compound & space group & case & theory & remark & result \\
\hline
orthorhombic Ni2GeSi & Pmm2, orthorhombic & - & MACE-MPA-0 (machine-learned potential) & doubtful & lowest zone-centre optic mode frequency (negative when imaginary) 61.70 cm^-1 \\
Pb2SSe & P4/mmm & +2% uniaxial strain along [001], other dimensions held & LAK & - & energy difference ΔE with respect to the unstrained lattice 3.782 meV per atom; axial stress under uniaxial loading (tensile positive) 2.001 GPa \\
rhombohedral Sc5AlN6 & R32, rhombohedral & - & WC & doubtful: it includes the strain energy of another functional's geometry & E_f -1.79 eV/atom \\
Li2ZrTeO6 & R3 & +1.6% biaxial strain in the (0001) plane, other dimensions held & DFT-PBE & - & effective mass of electrons 0.75 m_0 \\
monoclinic In2GaAlAs4 & Cm, monoclinic & - & MACE-MPA-0 (machine-learned potential) & - & cell volume per atom 26.5 Å^3/atom \\
trigonal Ba3SrNb2O9 & P-3m1, trigonal & - & DFT (LDA) & - & effective mass of electrons 0.77 m_0 \\
trigonal PtAgSn2 & P-3m1, trigonal & - & optB86b-vdW & - & DOS within ~0.2 eV of E_F 0.387 states/eV per atom; mean carrier speed at the Fermi energy 8.719 10⁵ m/s \\
cubic PbSiO4 & F-43m, cubic & - & DFT-PBE & - & crystallographic density D_x 3.338 g/cm3; mean NN distance 1.689 Å; lattice parameter along the a axis 8.413 Å; ⟨d⟩ from the Pb site to its 4 NNs 2.020 Å \\